- Na₃La₂AcSe₆ in C2/m, #12: r²SCAN+rVV10 energy spacing of the two uppermost valence bands 0.04 eV
- Na3BaSr2Sb3 in Amm2: r²SCAN+rVV10 energy spacing of the two uppermost valence bands 0.05 eV
- AgHgSI in P212121: r²SCAN+rVV10 energy spacing of the two uppermost valence bands 0.00 eV
- Sc₃BSe₆ in Cmc2₁, #36: r2SCAN energy spacing of the two uppermost valence bands 0.02 eV
- C6H16Cl2P2Sn in P-1: r²SCAN+rVV10 energy spacing of the two uppermost valence bands 0.01 eV
- ordered Mg₀.₅Zn₀.₅Se in Pnma, #62: r²SCAN+rVV10 energy spacing of the two uppermost valence bands 0.00 eV
- Tl₃DySc₂S₆ in C2/m, #12: r2SCAN energy spacing of the two uppermost valence bands 0.92 eV
- Ca₂Si in Fm3̄m, #225: r2SCAN energy spacing of the two uppermost valence bands 0.00 eV
- NaClO₂ in C2/c, #15: r2SCAN energy spacing of the two uppermost valence bands 0.19 eV
- PbGeO₃ in R3̄, #148: r2SCAN energy spacing of the two uppermost valence bands 0.17 eV
- Ba3ZnSi2 in P21/c: r2SCAN energy spacing of the two uppermost valence bands 0.03 eV
- CsLiPbSe₂ in C2/m, #12: r²SCAN+rVV10 energy spacing of the two uppermost valence bands 0.16 eV